Calculated properties

formula; symmetry; case; method; remark; top optical phonon [cm-1]
K3In2Br5; I4/mmm, #139; +2.25% [110]/[001] shear strain; CAM-B3LYP; without LO-TO splitting; 135
Lu2N; R-3m, #166; -; rVV10; without LO-TO splitting; 381
ordered Ga0.5Al1.5NBi; Cmm2, #35; -; DFT-PBEsol; without LO-TO splitting; 754
ordered YSBr0.5I0.5; Pmm2, #25; in the Sc2S2BrI lattice; HSE06+D3(BJ); without LO-TO splitting; 417
Ti3Cd2; R-3m, #166; in the Ti3Al2 lattice; DFT-r2SCAN; without LO-TO splitting; 271
InGaAlP3; P3m1, #156; ε_biax = +1.5% in the (0001) plane; DFT-PBEsol; without LO-TO splitting; 430
barium lutetium tantalate; Fm-3m, #225; -; DFT (LDA); without LO-TO splitting; 847
ordered Ba0.5Ca0.5NbO3; Fm-3m, #225; external pressure of 7.5 GPa; SOGGA; without LO-TO splitting; 819
Bi4Se3; R-3m, #166; -; r2SCAN+D3(BJ); without LO-TO splitting; 170
ordered CaAuP0.5Sb0.5; P3m1, #156; external pressure of 2 GPa; SevenNet-l3i5 (machine-learned potential); without LO-TO splitting; 192
KLiPdCl6; P312, #149; ε_biax = -0.8% in the (11-20) plane; DFT-PBEsol; without LO-TO splitting; 351
CaPtAs2O8; C2/m; +2% biaxial strain in the (001) plane; DFT-PBEsol; without LO-TO splitting; 915